| Formula | Symmetry | Method | Mean distance between the zinc site and the 14 closest atoms [Å] |
|---|---|---|---|
| Zn<sub>3</sub>Pt<sub>2</sub>Ga<sub>4</sub> | C2/m | r2SCAN meta-GGA | 2.995 |